Calculated properties

| compound | symmetry | system | theory | lowest optical phonon at the zone centre (negative if imaginary) [cm⁻¹] | mean electronic relative permittivity | long-wavelength refractive index (mean over directions) | birefringence (extraordinary less ordinary index) |
|---|---|---|---|---|---|---|---|
| defect chalcopyrite CdAl2Se4 | I-4 | +0.8% biaxial strain in the (001) plane | GGA-PBEsol | 64.37 | 6.458 | 2.541 | -0.031 |